{"formula": "Ti_Si in CsCl-type RuSi(110) (Ru/Si termination, site depth 4.2 Å)", "xc": "RPBE on rescaled rev-vdW-DF2 geometries", "remark": "the same calculation in rev-vdW-DF2 missed its lab check on pure metals", "E_f(Ti_Si) with respect to solid Ti and Si [eV]": -0.86}
{"formula": "reaction GaFI(g) + e⁻ → GaF(g) + I⁻(g)", "xc": "CCSD(T)//ωB97X-D3(BJ)", "remark": "not checked against measurements", "thermochemical threshold at 0 K [eV]": -2.29}
{"formula": "the (-211) twin boundary in monoclinic ZrO2", "xc": "HSE", "remark": "from thin grains and few k-points, so it can be tenths of an eV off; the two grains' band edges are offset, which narrows the gap; a lower structure may exist", "theoretical band gap [eV]": 5.03, "energy of the highest occupied state relative to the bulk valence-band top [eV]": 0.02, "lowest unoccupied level relative to the bulk conduction band minimum [eV]": 0.05}
{"formula": "gaseous IrCl2Br2", "case": "name: dibromodichloroiridium", "xc": "ωB97X-D3(BJ)", "remark": "a ground state's spin is unsure", "Ir(center)–Cl(ligand) distance [Å]": 2.222, "Ir(center)–Br(ligand) distance [Å]": 2.317, "Br–Ir–Br angle [degrees]": 102, "θ_Br-Ir-Cl [degrees]": 100, "Cl–Ir–Cl angle [degrees]": 147}
{"formula": "cleavage of surface-bound OH into adsorbed H and O atoms on the Al-terminated (110) facet of γ-TiAl", "xc": "RPBE//rev-vdW-DF2", "remark": "not checked against measurements", "ΔE_rxn (species adsorbed separately) [eV]": -1.02}
{"formula": "a shorted capacitor of polar (Pca21) HfO2 (001) between Re(0001) electrodes", "case": "8 cation planes thick, hcp Re strained to fit the film, abrupt single-domain model, polarization counted from cubic fluorite, planes counted from the interface that the polarization points away from", "xc": "r²SCAN+rVV10", "remark": "not checked against measurements; the electrode is strained by up to 5.3%", "Bader charge averaged over the cations in cation plane 1 [e]": 2.48, "Bader charge averaged over the cations in cation plane 2 [e]": 2.65, "Bader charge averaged over the cations in cation plane 3 [e]": 2.65, "Bader charge averaged over the cations in cation plane 4 [e]": 2.65, "Bader charge averaged over the cations in cation plane 5 [e]": 2.65, "Bader charge averaged over the cations in cation plane 6 [e]": 2.66}
{"formula": "bare C54-TiSi2(001) slab", "case": "MoO2Cl2 adsorbed on a full inhibitor layer of (dimethylamino)trimethylsilane (bound by SiMe3(NMe2) → SiC3H9* + C2H6N*; 1.3 per nm²), 1.57 nm² cell", "xc": "rev-vdW-DF2//r²SCAN+rVV10", "remark": "not checked against measurements; the slab has a lower form", "molecular E_ads, negative for exothermic adsorption [eV]": -4.53}
{"formula": "the aqueous cleavage of the In-Sb bond of In(OH)2(H2O)-SbH2 (a cluster model of InSb) by OH⁻", "case": "3 further explicit waters, etchant at 1 mol/L, hydrolysis", "xc": "PBE0-D3(BJ)/SMD//B3LYP-D4", "remark": "this method missed its lab check; the change with temperature is unreliable; the metal has fewer neighbors than in many solids, so may react far more easily than its film; the metal may hold too few waters; ωB97M-V's barriers on metals are below measured ones", "log10 k (Eyring, per bond, k in s⁻¹, 80 °C, 1 M etchant)": -6.4}
{"formula": "nickel disilicide", "sg": "Fm-3m", "case": "freestanding 0.62-nm-thick (111)-oriented thin film, 6 atomic layers, both faces Si-terminated and cut 0.78 Å above the next Ni layer, with 8 H atoms/nm² adsorbed in an ordered layer on the top face", "xc": "r²SCAN", "remark": "magnetic here, unlike the bulk, perhaps spuriously", "vertical distance of hydrogen above the slab's uppermost atom [Å]": 1.49, "closest contact distance from adsorbed hydrogen to any silicon atom [Å]": 1.49}
{"formula": "monoclinic hafnia", "case": "(F(O) + V(O)) complex, on the O site with 4 Hf neighbours at a mean 2.20 Å and the O site with 3 Hf neighbours at a mean 2.08 Å, net spin 0 μB at charge -1 and 1 μB at charge -2", "xc": "r²SCAN", "remark": "one charge would lose its carrier to a band; this method missed its lab check", "(2-/-) defect level above the top of the valence band [eV]": 4.71, "(2-/-) defect level below the bottom of the conduction band [eV]": -0.13}
{"formula": "amorphous InGaZnO4 with 6.9 OH per nm²", "case": "surface O atom (bonded to H and Ga, and to Al of the adsorbate; donating an H bond to O; 0.2 Å below the adsorbate-free surface's top heavy atom) beside intact adsorbed AlEt3, coverage 0.86 per nm²", "xc": "r²SCAN on r²SCAN+rVV10 geometries", "remark": "one small patch, and a learned potential made the glass; the surface is metastable, as it has a lower form; at best metastable, as a reacted form is lower", "Bader charge on O in the ground state [e]": -1.43, "net Bader charge of the core-ionized oxygen atom, core-hole charge included [e]": -0.91}
{"formula": "In-Ga-Zn oxide (amorphous, 3:1:2 metal atomic ratio)", "case": "O atom (of those within 4 Å) whose 1s level changes most at an O vacancy (charge +2)", "xc": "HSE06 on r²SCAN geometries", "remark": "such values missed their lab check; a learned potential made the glass; some sites include a lasting rearrangement of the glass", "size of the quadrupole coupling C_Q of ¹⁷O (mean over the 3 sites where it's bonded to 3 In) [MHz]": 5.47, "size of the quadrupole coupling C_Q of ¹⁷O (mean over the 3 sites where it's bonded to 1 In, 1 Ga and 1 Zn) [MHz]": 3.79}
{"formula": "shorted SrRuO3(001)/PbTiO3(001)/SrRuO3(001) MFM stack (tetragonal P4mm ferroelectric, RuO2 electrode termination)", "case": "17 cation planes thick, ending in PbO, cubic perovskite SrRuO3 strained to fit the film, abrupt single-domain model, with Ba in place of all the outermost cations at its top interface, polarized toward the top interface", "xc": "TASK on r²SCAN+rVV10 geometries", "remark": "the same calculation in HSE06 missed its lab check; carriers spilled into the film in r2SCAN+rVV10, so barriers and fields reflect a pinned band edge, not the interface", "electron barrier height for polarization directed away from the interface [eV]": 1.38, "electron Schottky barrier height with polarization pointing toward the interface [eV]": -0.23, "hole barrier Φ_h at the interface with negative bound polarization charge [eV]": 1.06, "p-type Schottky barrier with polarisation pointing towards the interface [eV]": 2.67}
{"formula": "gaseous SnH2I", "case": "name: dihydridoiodotin", "xc": "ωB97M-V//ωB97X-D3(BJ)", "remark": "not checked against measurements; probably a little low, as the bonds to iodine come out too short", "VEA [eV]": 1.93, "anion VDE [eV]": 3.08}
{"formula": "gaseous WCl2", "case": "name: tungsten dichloride", "xc": "B2GP-PLYP-D3(BJ)//ωB97X-D3(BJ)", "remark": "not checked against measurements; a ground state's spin is unsure", "vertical ionisation energy (VIE) [eV]": 8.17, "adiabatic ionization energy [eV]": 7.91, "VEA [eV]": 1.78, "electron affinity (adiabatic) [eV]": 2.03, "anion VDE [eV]": 2.07}
{"formula": "e + SnH2Br2 → Br + SnH2Br+ + 2e (dissociative ionization, gas phase)", "xc": "PBE0-D3(BJ)//ωB97X-D3(BJ)", "remark": "not checked against measurements", "thermochemical threshold at 0 K [eV]": 11.03}
{"formula": "Σ5 (210)[001] symmetric tilt grain boundary in fcc Cu", "case": "pulled along its normal at 0 K with the lateral lattice held, 30-site bicrystal 3.6 Å across at its narrowest with boundaries 12 Å apart, 520 eV cutoff, strain counted from the clean bicrystal's length", "xc": "r²SCAN", "remark": "not fully relaxed", "radius of the largest empty sphere between nuclei at 21% strain [Å]": 2.9, "largest lateral slip between neighbouring atoms (at 21% strain) [Å]": 1.3}
{"formula": "gas-phase dissociation SiH3(dmae) → SiH2(dmae) + H", "case": "dmae: 2-dimethylaminoethoxo", "xc": "B2GP-PLYP-D3(BJ)//ωB97X-D3(BJ)", "remark": "not checked against measurements", "0 K bond dissociation energy [eV]": 3.75}
{"formula": "β-silicon nitride", "case": "point defect Ir(i), charge -1, atom: Si with 4 N at 1.76 to 1.86 Å and 1 Ir at 2.29 Å, 2.3 Å from the defect", "xc": "PBEsol ΔSCF on r²SCAN geometries", "remark": "such values missed their lab check; the frozen core may make Si's shifts 10 to 20% too large", "Si 2p binding energy shift with respect to the pristine bulk [eV]": -0.86}
{"formula": "AlCpCl2 adsorbed on Al/Sc-terminated Al3Sc(111)", "xc": "detailed balance with unit sticking on rev-vdW-DF2", "remark": "this method missed its lab check on binding energies; some starts fell apart, so it may be short-lived", "log10 k_des (s⁻¹) at 200 °C": -3.2, "log10 k_des (s⁻¹) at 300 °C": 0.3, "log10 k_des (s⁻¹) at 400 °C": 2.7}
{"formula": "triniobium aluminide", "sg": "Pm-3n", "case": "point defect Al(i)", "xc": "LAK + defect scattering theory", "remark": "not checked against measurements; the lattice has imaginary phonons in one or more functionals; may not be converged with the cell's size; a host atom left its site as it relaxed; may depend on the cell's size", "residual resistivity per atomic percent in the dilute limit [μΩ cm per at.%]": 61.9}
{"formula": "AlTiN2", "sg": "I41/amd", "case": "point defect F(i), most stable site, F takes a site of N and pushes that atom out, F next to 2 Al and 3 Ti and 1 N, host N displaced off the lattice sites, F taken from HF with release of H2", "xc": "r²SCAN+rVV10 on rescaled r²SCAN geometries", "remark": "not checked against measurements", "solution energy E_sol excluding zero-point energy [eV]": 4.67, "solution energy E_sol with r²SCAN ZPE [eV]": 4.63}
{"formula": "bixbyite indium(III) oxide", "sg": "Ia-3", "case": "point defect K(In), on the 8a site with 6 O neighbours at a mean 2.18 Å", "xc": "DD-RSH-CAM", "remark": "this charge state isn't settled", "d_min(K–O), q = -2 [Å]": 2.52, "off-center distance of the K dopant, charge state -2 [Å]": 0.00}
{"formula": "hydrogen interstitial (H_i) in amorphous In-Ga oxide with In:Ga = 1:5", "case": "180-atom sample no. 6", "xc": "DD-PBE0 + transition-state theory with r²SCAN prefactors", "remark": "a learned potential made the glass; the activation energy is too high, to judge by measurements", "log₁₀(D / cm² s⁻¹) at 100 °C for E_F = E_CBM, including trapping at q = -1": -23.5, "log₁₀(D / cm² s⁻¹) at 200 °C for E_F = E_CBM, including trapping at q = -1": -18.8, "log₁₀(D / cm² s⁻¹) at 300 °C for E_F = E_CBM, including trapping at q = -1": -15.7, "log₁₀(D / cm² s⁻¹) at 400 °C for E_F = E_CBM, including trapping at q = -1": -13.5}
{"formula": "fully H-covered Si(111) (one terminal H per top Si)", "case": "surface Si atom (bonded to 3 Si, and to Hf of the adsorbate; 0.1 Å above the adsorbate-free surface's top heavy atom) beside the adsorbed product of the step Si-H* + HfCl4 → Si-HfCl3* + HCl, coverage 0.87 per nm²", "xc": "r²SCAN ΔSCF on r²SCAN+rVV10 geometries", "remark": "its lab check passed, but had no case like this; the product may have lower forms", "Si 2p3/2 core-electron binding energy (CEBE) from the adsorbate-free substrate's vacuum level on a scale anchored to one measured line [eV]": 103.75, "XPS chemical shift of Si 2p3/2 from the substrate component [eV]": -0.24, "initial-state component of the Si 2p3/2 binding energy shift with respect to the substrate line [eV]": -0.28, "final-state (screening) contribution to the Si 2p3/2 binding energy shift from the substrate line [eV]": 0.04}
{"formula": "tetragonal (P42/nmc) ZrO2 with Gd on 6.25% of the cation sites, Ti on 3.12% of the cation sites and compensating vacancies on 1.56% of the O sites", "case": "stress-free, one quasi-random Zr29Gd2TiO63 cell", "xc": "GGA-PBEsol", "remark": "not checked against measurements", "smallest of the three pseudocubic lattice parameters [Å]": 5.093, "intermediate pseudo-cubic cell parameter [Å]": 5.093, "longest pseudocubic axis [Å]": 5.155}
{"formula": "NH3 adsorbate on a bare α-MoO3(010) slab", "case": "coverage 0.77 per nm², intact", "xc": "r²SCAN+rVV10", "net QTAIM charge of the adsorbate [e]": 0.03, "shift in the local vacuum level above the surface upon adsorption [eV]": -0.35}
{"formula": "HI/ε-TaN(10-11) (N-terminated surface)", "xc": "rev-vdW-DF2", "remark": "some starts fell apart, so it may be short-lived", "nearest surface Ta distance from adsorbate I [Å]": 2.81, "intra-adsorbate I–H bond length [Å]": 1.76}
{"formula": "wet-etch step in which HF in water breaks the Sc-O bond of the Sc2O3 cluster model Sc(OH)2(H2O)-OSc(OH)2(H2O)", "case": "3 further explicit waters, etchant at 1 mol/L, a path on which the metal first binds the new group", "xc": "PBE0-D3(BJ)/SMD//B3LYP-D4", "remark": "this method missed its lab check; the metal has fewer neighbors than in many solids, so may react far more easily than its film; the metal may hold too few waters; ωB97M-V's barriers on metals are below measured ones; forms with a further bridge, which can be much lower, were left out", "Gibbs free energy of activation ΔG‡ at 25 °C for the greatest climb from the reactants or any previously reached minimum [kJ mol⁻¹]": 48.3, "log10 k (Eyring, per bond, k in s⁻¹, 25 °C, 1 M etchant)": 4.3}
{"formula": "nitrogen vacancy located in the (21-30) 180° domain wall of wurtzite-structure AlN", "case": "an IDB* with a kink every 2½ cells, whose step moves those kinks, at +2% biaxial strain across the polar axis, charge +1, one defect per 82 Å² of wall", "xc": "r²SCAN+rVV10", "remark": "not checked against measurements; uncorrected for its images' field, which can attract the wall", "energy barrier for the domain wall to step through the defect in the easier direction [eV]": 0.514, "energy barrier for the domain wall to step through the defect in the harder direction [eV]": 0.515, "overall DW propagation barrier across the defect site (easier direction) [eV]": 1.027, "highest overall energy barrier for domain-wall motion past the defect in the harder direction [eV]": 1.055}
{"formula": "In-Ga-Zn oxide (amorphous, 2:1:1 metal atomic ratio)", "case": "O atom (bonded to 2 In and 2 Zn at 2.00 to 2.18 Å), defect-free, quenched sample 5", "xc": "HSE06 on r²SCAN geometries", "remark": "such values missed their lab check; a learned potential made the glass", "electric quadrupole coupling constant C_Q of the O-17 nucleus [MHz]": -2.76}
{"formula": "C2H5–NiSi(010) adsorption system (nickel/silicon surface termination, Miller indices in the b < a < c setting)", "xc": "optB88-vdW//rev-vdW-DF2", "remark": "the same calculation in rev-vdW-DF2 missed its lab check", "formation energy (reference species: CH4(g), H2(g)) [eV]": 0.34}